Calculated properties

Ca2VN3 in C2/c, p-type conduction by r²SCAN+SOC -> highest power factor over relaxation time (900 K) 32 ×10¹⁰ W/(m K² s)
BaIrAuGa2 in P4/mmm, 193Ir Mössbauer spectrum by r2SCAN -> quadrupole splitting (Ir) -0.34 mm/s, field gradient Vzz (Ir) -2.17 ×10²¹ V/m², field gradient's asymmetry (Ir) 0.00
NiPtIn4 in P4/mmm by r2SCAN -> field gradient Vzz (Pt) -1.36 ×10²¹ V/m², field gradient's asymmetry (Pt) 0.00
Ba5P3 in P6_3/mcm by r²SCAN+rVV10 -> distance to the next valence band of its spin 0.00 eV
Na4HgBi2 in R-3m by r²SCAN+rVV10 shifted to the HSE06 gap -> refractive index at 589 nm 4.03
Fe6SiB2 in Immm by r²SCAN+SOC -> magnetic anisotropy constant 0.50 MJ/m³, magnetic anisotropy energy 0.046 meV per magnetic atom, magnetic anisotropy field 0.71 T, magnetic hardness parameter 0.45, bound on the energy product 594 kJ/m³
Pd2Cu2Au in C2/m by r2SCAN -> field gradient's asymmetry (Pd) 0.41
anti-bixbyite Mg3As2 by r2SCAN -> hole polaron mass 1.4 m_e